GaInPb2Te5 in P3m1 | r2SCAN+rVV10 | volume 35.0 Å³ per atom
AlCu10Ga5In4S20 in I-4 | hybrid DFT (HSE06) | calculated electronic band gap 1.83 eV
Sr3PtC2 in R3m | DFT (r2SCAN) | calculated electronic band gap 0.00 eV
BiCo2Se5Y in Pm | r2SCAN+rVV10 | volume 24.0 Å³ per atom